Formula & Space group & Theory & Volume [Å³/atom] \\
\hline
CsNaPbO3 & C2/c & r²SCAN+rVV10 & 18.0 \\
BaMg2P2 & P-3m1 & r²SCAN+rVV10 & 24.9 \\